Simulation summary

At the transition-state theory on r2SCAN+rVV10 level, HfCl4 adsorbed on a full inhibitor layer of aniline (bound by aniline → C6H6N* + H*; 1.4 per nm²), less one molecule per cell, on a-SiO2 in the dried state (surface concentration of free OH: 1.4/nm²) with Si sites that are strained and exposed (1.45 nm² cell, gas at 10 Pa) (remark: not checked against measurements; one patch of a glass that a learned potential made; the slab has a lower form; with estimated vibrations) shows a log10 θ_mol,eq (fractional, non-reactive) at 250 °C of -0.4.